Computed values

When Sb substituting for Ge (5-fold site) in Na2Cu3Ge4O12 (space group P-1) (1 in 8) is calculated with r2SCAN (remark: not the ground state; doubtful: the cells may differ in a second way, such as a distortion that only some of them made, so their differences needn't come from the stated change), the lattice parameter a is 5.490 Å, the lattice parameter b is 6.421 Å, the lattice parameter c is 7.683 Å, the avg. dopant–NN distance (5 neighbors) is 1.956 Å and the volumetric strain based on volume per atom is 2.069 %. When a Co dopant on a Bi site in Bi2Si3O9 (space group P6_3/m) (1/4 substitution) is calculated with PBEsol, the substitutional energy is 3.31 eV. When the (10-11) surface plane of ScCo6Ge6 (space group P6/mmm) (film thickness 3.8 Å) is calculated with LDA, the calculated band-gap energy is 0.00 eV. When ZrNb2C2 (space group Immm) is calculated with HSEsol, the calculated band-gap energy is 0.00 eV. When the (110) surface of Ba3Sc2Bi4 (space group C2/m) (13.8 Å film) is calculated with vdW-DF3-opt2, the IP is 3.66 eV. We ran SG4 on the (001) surface plane of Pd8Al (space group I4/mmm) (film thickness 5.8 Å) and found that its density of states within about 0.2 eV of the Fermi energy is 1.315 states/eV per atom. We ran PBEsol on Y3NbFe8 (space group Cm) and found that its density of states within about 0.4 eV of the Fermi energy is 0.916 states/eV per atom, its spin polarisation in the vicinity of the Fermi level is -10.91 % and its largest on-site spin moment is 1.866 μB. When LaPdIn (space group P-62m) is calculated with PBEsol, the volume per atom is 23.3 Å3/atom. When the (100) surface plane of HfTiTa2Ge2 (space group I4mm) (film thickness 3.8 Å) is calculated with HSE06, the density of states within about 0.2 eV of the Fermi energy is 0.890 states/eV per atom. We ran PBEsol on a film with its surfaces parallel to the (0001) planes of BaPb3 (thickness ~14 Å, Sn replacing the outermost Pb atoms) and found that its work function φ is 3.32 eV. When Te substituting for Br (4-fold site) in CsLi2Br3 (space group P-4m2) (1 in 24) is calculated with DD-PBE0 (remark: doubtful), the calculated largest energy gap near the Fermi level is 3.114 eV. We ran PBEsol on the (111) surface of antifluorite Mg2Ge (space group Fm-3m) (11.0 Å film) and found that its IP is 3.34 eV.